Computed values

Within HSE06, RbBa$_{2}$Zr$_{2}$N$_{4}$F [I4/mmm, tetragonal] is found to have a calculated E$_{g}$ of 2.18 eV. The (11$\bar{2}$0) surface plane of CuZnS$_{2}$ [R3m, rhombohedral] was studied in r2SCAN, where its work function equals 5.49 eV. Within Boltzmann equation in r²SCAN, NaCaI$_{3}$ [Fddd, orthorhombic] is found to have an off-diagonal fraction κ$_{OD}$/κ$_{L}$ at 300 K (BTE, r2SCAN) of 21.00 %, a lattice thermal conductivity anisotropy ratio κ$_{max}$/κ$_{min}$ at 300 K (BTE, r2SCAN) of 1.51, a lowest directional κ$_{L}$ at 300 K (r2SCAN, phonon BTE) of 0.43 W m⁻¹ K⁻¹, an average phonon broadening relative to mode frequency at 300 K from the BTE with the r2SCAN functional of 5.90 % and a κ$_{l}$,avg at T = 300 K (r²SCAN) of 0.53 W m⁻¹ K⁻¹. The (101) surface of Ta5W4B2 [Cmmm] was studied in r2SCAN, where its work function equals 4.68 eV. Within r²SCAN+rVV10, the (0001) surface of GaSi2Se [P3m1] is found to have a surface energy of 0.13 J/m². Within HSE06, ZnBeSi$_{2}$N$_{4}$ [I$\bar{4}$, tetragonal] is found to have a calculated E$_{g}$ of 4.79 eV. Within HSE06, MgZn4InAlO8 [R3m] is found to have a calculated E$_{g}$ of 2.84 eV. CaAl3 [R-3m] was studied in r2SCAN, where its rigidity modulus equals 36 GPa and its Young's modulus E equals 90 GPa. Ni$_{5}$PdS$_{4}$ [C2, monoclinic] (spin-orbit: if heavy) was studied in phonons alone in r²SCAN, at 300 K, where its ρ$_{ph}$(300 K) from r2SCAN with any SOC correction equals 38.66 μΩ-cm and its electron MFP at 300 K (r²SCAN, incl. SOC correction if any) equals 8.1 nm. GaAlP2 [R3m] (temperature: 300) was studied in Boltzmann equation in PET-MAD, on a structure that the potential relaxed and DFT didn't, where its mean phonon thermal conductivity κ$_{ph}$ at 300 K from the Peierls-Boltzmann equation with a learned interatomic potential equals 50.15 W m⁻¹ K⁻¹, its largest principal value of the lattice thermal conductivity tensor at 300 K (machine learning interatomic potential, phonon BTE) equals 54.06 W m⁻¹ K⁻¹, its min. principal κ$_{L}$ (300 K, BTE, MLIP) equals 42.34 W m⁻¹ K⁻¹, its κ$_{ph}$ anisotropy ratio (max/min, 300 K, MLFF + BTE) equals 1.28, its isotopically pure mean κ$_{L}$ at 300 K (MLIP, BTE) equals 51.29 W m⁻¹ K⁻¹ and its mean relative phonon linewidth at 300 K (BTE, machine-learning potential) equals 0.54 %. Nb$_{2}$O$_{3}$F$_{3}$ [R$\bar{3}$m, rhombohedral] was studied in r2SCAN, where its bulk modulus equals 156 GPa. MgGaCrO$_{4}$ [P4$_{1}$22, tetragonal] was studied in r²SCAN+U, where its rigidity modulus equals 100 GPa and its Young's modulus E equals 256 GPa.